First-principles data

When Rh6ZnAl5 (Cmmm) is calculated with r²SCAN, the N_4d(E_F) of Rh in states/(eV·Rh atom) is 0.17, the N_3d(E_F) of Zn in states/(eV·Zn atom) is 0.007 and the N_3p(E_F) of Al in states/(eV·Al atom) is 0.088.

When YSc6Te8 (Fm-3m) is calculated with r2SCAN+rVV10, the N_4d(E_F) of Y in states/(eV·Y atom) is 0.80, the N_3d(E_F) of Sc in states/(eV·Sc atom) is 1.04, the N_5s(E_F) of Te in states/(eV·Te atom) is 0.005 and the N_5p(E_F) of Te in states/(eV·Te atom) is 0.064.

When Zr3Pd2Ga4 (C2/m, monoclinic) is calculated with r²SCAN, the N_4d(E_F) of Zr in states/(eV·Zr atom) is 1.10, the N_4d(E_F) of Pd in states/(eV·Pd atom) is 0.39, the N_4s(E_F) of Ga in states/(eV·Ga atom) is 0.026 and the N_4p(E_F) of Ga in states/(eV·Ga atom) is 0.24.

When Zr4Rh (Cc) is calculated with r²SCAN, the N_4d(E_F) of Zr in states/(eV·Zr atom) is 0.88 and the N_4d(E_F) of Rh in states/(eV·Rh atom) is 0.36.